Calculations on an O atom (bonded to H and C) of intact adsorbed HCOOH on bare Cu(111) (coverage 1.14 per nm²) with r²SCAN ΔSCF on r²SCAN+rVV10 geometries yield an O 1s BE (vs. EF, one-point calibration to experiment) of 533.61 eV.

With CCSD(T)//ωB97X-D3(BJ), we obtain for the electron-attachment-induced fragmentation of vapor-phase TiClBr into TiBr⁻ and neutral Cl (remark: not checked against measurements) a thermochemical threshold at 0 K of 3.79 eV.

Calculations on the gas-phase ion-pair formation e⁻ + BCl3(SMe2) → BCl3⁻ + Me2S⁺ + e⁻ with B2GP-PLYP-D3(BJ)//ωB97X-D3(BJ) (remark: not checked against measurements) yield a thermochemical threshold at 0 K of 8.73 eV.

With PBEsol on r²SCAN geometries, we obtain for Se on N's site at the extrinsic stacking fault on (0001) in gallium nitride GaN (space group P63mc, No. 186) (charge state +1) (remark: not checked against measurements) a dopant segregation energy at the site closest to the fault plane, taken from the side of the polar fault with the lower dopant energy, negative values meaning segregation is favored of 0.145 eV and a dopant segregation energy at the most favorable site near the fault, taken from the side of the polar fault with the lower dopant energy, negative values meaning segregation is favored of -0.011 eV.

Calculations on a top Hf atom (originally bonded to 6 F) carrying 1 HCOO (the surface has 1 F fewer) on HfF4 in the amorphous phase (1.39 nm² slab cell) with r²SCAN+rVV10 (remark: one site of one small amorphous model) yield a Bader charge of the Hf atom of 2.87 e, a total ligand charge by Bader partitioning of -0.64 e, an outward shift of the Hf atom of 0.00 Å, a minimum bond length of the Hf atom to the surface of 2.06 Å and a no. of Hf-surface bonds left of 4.

Calculations on Hf(NH2)3-NHHf(NH2)3 in water (starting species, no attack yet on the dash-marked bond) with B3LYP-D4/C-PCM yield a Hf–N(leaving group) distance of 2.068 Å.

Calculations on the gas-phase reaction Cu(nacnac) → Cu + nacnac (nacnac: N,N'-dimethyl-2,4-pentanediiminato) with a collision-limit estimate on ωB97M(2)//PBE0-D3(BJ) (remark: not checked against measurements) yield a common logarithm of an upper bound on the high-pressure-limit rate constant in s⁻¹ at 200 °C of -23.8, a common logarithm of an upper bound on the high-pressure-limit rate constant in s⁻¹ at 300 °C of -16.5 and a common logarithm of an upper bound on the high-pressure-limit rate constant in s⁻¹ at 400 °C of -11.4.

With r²SCAN ΔSCF on HSE06 geometries, we obtain for an O atom (bonded to 2 Si at 1.64 Å with an angle of 164°; 2.4 Å into the amorphous SiO2 from the Si/SiO2 interface at the channel's upper face) in a stack of Hf0.5Zr0.5O2/SiO2/Si(001) (remark: atoms' shifts narrowly missed their lab check; one small model of the interface) a ΔBE(O 1s) vs. the interior mean of the a-SiO2 on the channel's top surface of 0.09 eV.

With HSE06 on r²SCAN geometries, we obtain for an O atom (bonded to 2 In and 1 Ga at 1.84 to 2.11 Å) in a-InGaZnO4 (cooling rate 270 K/ps) (pristine, quenched model 7) (remark: such values missed their lab check; a learned potential made the glass) a ¹⁷O quadrupolar coupling constant C_Q of 6.29 MHz.

Calculations on gaseous Co(acnac)3 (acnac: 4-methylamino-3-penten-2-onato) with PBE0-D3(BJ) yield a shortest Co-N bond length (center to ligand) of 1.930 Å, a maximum centre–ligand Co–N bond distance of 1.941 Å, a shortest Co-O bond length (center to ligand) of 1.882 Å, a maximum centre–ligand Co–O bond distance of 1.892 Å, an intrinsic atomic orbital charge on the central Co of 1.26 e and a net Bader charge on the Co center of 1.45 e.

With rev-vdW-DF2, we obtain for the reaction Ru(PhEt)* → Ru(cyclo[C(CH2CH2)CHCHCHCHCH])* + H* on Ru(10-15) (PhEt: ethylbenzene) a r(C···H) of the scissile bond in the transition structure of 1.49 Å, a magnitude of the TS imaginary frequency with the slab atoms held fixed of 892 1/cm, a net Bader charge of the adsorbate at the transition state of -0.35 e and a zero-point energy correction to the forward activation energy of -0.13 eV.

Calculations on the reaction NH2* → NH* + H* on Rh(111) precovered with 7.9 NH per nm² (slab cell with a surface area of 1.01 nm²) with harmonic transition-state theory on rev-vdW-DF2 (remark: this method missed its lab check on clean surfaces' barriers; the barrier may be too high, as the path starts above the reactants' lowest state) yield a log10(k_rev/s⁻¹) at 300 °C, per site at unit coverages of 6.1.

Calculations on a C atom (in C5H7O2; bonded to O and 2 C; one of 2 alike) of reacted acetylacetone (enol) (split into C5H7O2 (on Ga) and H (on O)) on pristine β-Ga2O3(010) (coverage 0.73 × 10¹⁴ cm⁻²) with r²SCAN on r²SCAN+rVV10 geometries (remark: the surface is metastable, as it has a lower form; other products may be lower; less sure, as electrons probably drifted into a level that the hole pulls down) yield a Bader charge on core-ionised C, counting the hole's positive charge of -0.38 e and a Bader electrons gained by the adsorbate upon core-hole creation (overestimates the charge transfer) of 0.27.

With rev-vdW-DF2//r²SCAN+rVV10, we obtain for the etch step (*O)3SiCl + H2O(g) → (*O)3Si(OH) + HCl(g) (H2O replacing Cl) on α-cristobalite SiO2(101) with 4.9 Cl atoms per nm² (1.63 nm² slab cell) (remark: not checked against measurements) an adsorption energy E_ads prior to reaction, with negative values for exothermic adsorption of -0.20 eV, a ΔEr from isolated reactants to desorbed products of -0.17 eV, a ΔE_rxn (separated reactants → adsorbed products, before desorption) of -0.40 eV and a desorption energy (E_des) of the gas-phase product of 0.23 eV.

Calculations on the Ge(GeH3)F2-H + HO2⁻ reaction (aqueous Ge–H oxidation, Ge cluster model) (1 M etchant, +3 explicit H2O, multi-step oxidation) with LC-ωPBE-D3(BJ)/SMD//B3LYP-D4 (remark: this method missed its lab check) yield a Gibbs free energy of the reactant complex relative to the separated reactants at 25 °C of 22.6 kJ mol⁻¹, a G(adduct intermediate) − G(separated reactants) at 25 °C of -24.1 kJ mol⁻¹, a ΔG(TS2) vs. separated reactants (O–H formation, Ge–H and O–O scission, H transfer, 25 °C) of 110.7 kJ mol⁻¹ and a ΔG of the product complex vs. separated reactants (25 °C) of -426.9 kJ mol⁻¹.

With r²SCAN + T-matrix and Boltzmann transport, we obtain for Sn_P in zinc-blende BP (space group F-43m, No. 216) (defects of charge -1, ignoring scattering from mobile carriers) (remark: this method missed its lab check on dopants that give free carriers) a number density of defects degrading the 300 K lattice thermal conductivity by 10% of 9.9e+17 cm^-3 and a number density of defects degrading the 300 K lattice thermal conductivity by 50% of 2.9e+19 cm^-3.

With LDA, we obtain for t-HfO2 (space group P42/nmc) co-doped with 6.25% Gd and 3.12% Ti on cation sites plus 1.56% compensating V_O per O site (zero stress, one Hf29Gd2TiO63 special quasirandom structure (SQS)) (remark: not checked against measurements; 4f levels left out) a computed Eg (counting any defect levels) of 3.61 eV.

With transition-state theory on r²SCAN+rVV10, we obtain for the reaction [C6H5S]* + HfCl4 → Cl* + [C6H5S]HfCl3 at a full inhibitor layer of benzenethiol (bound by PhSH + OH* → C6H5S* + H2O; 4.2 per nm²), less one molecule per cell, on amorphous HfO2 with 6.7 OH per 100 Å² of surface (supercell area 1.19 nm², p_gas = 10 Pa) (remark: not checked against measurements; from a constrained structure, not a true saddle; one patch of a glass that a learned potential made; the products lie above the transition state; with estimated vibrations) an Arrhenius activation energy at 250 °C, relative to the adsorbed state of 0.69 eV, a log10 of the attempt frequency for reaction from the adsorbed state in s⁻¹ at 250 °C of 13.1, a log10 k_fwd (k_fwd in s⁻¹, adsorbed reactant) at 250 °C of 6.5 and a base-10 logarithm of the reactive sticking coefficient, 250 °C of -0.5.

Calculations on Cl-atom loss on electron ionization of gaseous TaHCl (products: TaH⁺ + Cl + 2 e⁻) with r²SCAN-D4//ωB97X-D3(BJ) (remark: not checked against measurements; a ground state's spin is unsure) yield a thermochemical threshold at 0 K of 12.20 eV.

Calculations on interstitially incorporated K in amorphous Zn2SiO4 (charge state +1, averaged over cells) with r²SCAN (remark: not checked against measurements; a learned potential made the glass; a lower path may be missing) yield an energy barrier to migrate 10 Å from the most stable site of 2.55 eV.

Calculations on the reaction Ru(chd)(CO)3 → Ru(chd)(CO)2* + CO (Ru(chd)(CO)3 = tricarbonyl(1,3-cyclohexadiene)ruthenium) at a full inhibitor layer of acetic acid (bound by AcOH + NH2* → C2H3O2* + NH3; 4.3 per nm²), less one molecule per cell, on amorphous Si3N4 with 4.3 NH2 and 4.3 NH per nm² (1.16 nm² cell, gas at 10 Pa) with transition-state theory on HSE06-D3(BJ)//r²SCAN+rVV10 (remark: not checked against measurements; an unconfirmed saddle; its edge-sharing tetrahedra may be unusually reactive; one patch of a glass that a learned potential made; the slab has a lower form; with estimated vibrations) yield a log10 of the net rate per site in s⁻¹ at 150 °C, ignoring competing reactions of -12.3, a log10 of the net rate per site in s⁻¹ at 250 °C, ignoring competing reactions of -10.0 and a log10 of the net rate per site in s⁻¹ at 350 °C, ignoring competing reactions of -8.5.

Calculations on coherently strained V on Rh(110) with GGA-PBEsol (remark: the same calculation in r2SCAN+rVV10 missed its lab check on wetting) yield an incremental formation energy per atom of layer 1 vs. unstrained bulk metal (negative values indicate wetting) of -0.70 eV, a layer-resolved formation energy per atom, ML 2, relative to unstrained bulk metal of 0.42 eV, a layer-resolved formation energy per atom, ML 3, relative to unstrained bulk metal of -0.25 eV, a first-monolayer wetting energy per unit area relative to the bulk metal (negative = wetting) of -1.12 J/m² and an energy change per atom on swapping the first monolayer with the substrate's outermost layer of -0.42 eV.

Calculations on an isolated pair of neutral Ni and Mo atoms (lowest electronic state found, relative to the separate atoms) with scalar-relativistic r²SCAN (remark: not checked against measurements) yield a pair potential V(r) at r = 1.2 Å of 38.81 eV, a pair potential V(r) at r = 1.3 Å of 22.88 eV, a pair potential V(r) at r = 1.4 Å of 13.14 eV, a pair potential V(r) at r = 1.5 Å of 7.195 eV, a pair potential V(r) at r = 1.6 Å of 3.575 eV and a pair potential V(r) at r = 1.8 Å of 0.113 eV.

With GGA-PBEsol, we obtain for C14 ScRu2 (remark: not checked against measurements) a ballistic-limit conductance per cross-sectional area, current crossing the (0001) plane of 0.967 ×10¹⁵ S/m², a ballistic-limit conductance per cross-sectional area, current crossing the (10-10) plane of 0.606 ×10¹⁵ S/m², a ballistic-limit conductance per cross-sectional area, current crossing the (11-20) plane of 0.626 ×10¹⁵ S/m², a ballistic-limit conductance per cross-sectional area, current crossing the (10-11) plane of 0.739 ×10¹⁵ S/m² and a direction-averaged specific Sharvin conductance of 0.772 ×10¹⁵ S/m².

With GGA-PBEsol, we obtain for polar orthorhombic (Pca21) ZrO2 with In on 12.5% of the cation sites and Ta on 12.5% of the cation sites (zero stress, one Zr24In4Ta4O64 special quasirandom structure (SQS)) (remark: not checked against measurements) a ⟨ε∞⟩ of 5.55.

With optB88-vdW on rev-vdW-DF2 geometries, we obtain for an ordered monolayer of the phosphonic acid C18H39O3P (R-PO(OH)2 → RPO3* + H2, R = octadecyl) on bare Mo(110) substrate (1-molecule cell, 3.58 molecules/nm²) (remark: this kind of calculation missed its lab check; such changes were mostly too negative; noisy by about 0.05 eV) a work function change upon coating of -1.81 eV.

Calculations on a V_O+2H complex in a-InZnO (In:Zn = 2:1) (per-site values, averaged) with HSE06 (relaxed in HSE06) (remark: a learned potential made the glass; not checked against measurements) yield an energy change per H on filling the vacancy from H2 gas (negative if energy is released), charge state 0 when empty and 0 when filled, EF = EC of 0.20 eV.

Calculations on Ni on B's site in cubic BAs (space group F-43m) (charge -1, 2 unpaired electrons, no free-carrier scattering) with HSE06 (partly with r²SCAN force constants) + T-matrix and Boltzmann transport (remark: the same calculation in r2SCAN missed its lab check on dopants that give free carriers; leaves out scattering by the defect's spin or reorientation; rough, as it's largely extrapolated to long waves; from a small supercell, whose images affect the defect strongly; rough, as an atom is too loosely held to be harmonic) yield a κL at 300 K with 1 × 10²¹ defects/cm³ of 10.1 W m-1 K-1.

Calculations on heavily cadmium-doped GaAs (F-43m, 1.4×10²¹ dopant atoms/cm³ on 6.25% of the gallium sites) (neutral dopants in a periodic supercell, undoped r2SCAN lattice parameters, without SOC) with r²SCAN (remark: not checked against measurements) yield a number of mobile holes per impurity atom of 1.

With DD-PBE0, we obtain for interstitial molecular O2 in amorphous In2O3 (site next to a void, relaxing at q = 0 to triplet O2 with one O–In bond of 2.54 Å and no metal bond on the other O) (remark: a learned potential made the glass; not checked against measurements, and a related check on crystals missed; one site in one model) an effective two-electron correlation energy (U_eff) of 0.51 eV.

Calculations on single Na atom on free-standing pristine h-BN monolayer with rev-vdW-DF2 on r²SCAN+rVV10 geometries (remark: not checked against measurements) yield a penetration barrier through the sheet from the landing site of 9.27 eV.

Calculations on Ti on W's site in amorphous WSi2 (mean over sites) with r²SCAN (remark: not checked against measurements; a learned potential made the glass; sites were chosen for an easy hop of the host's atom) yield an Eb(solute–V_W), neighbouring pair, positive for attraction of -0.23 eV, a ΔE‡ for the hop into a neighboring W vacancy of 1.27 eV and a ΔQ relative to W self-diffusion (ΔEm − Eb, vacancy mechanism, Eb > 0 for attraction) of -0.86 eV.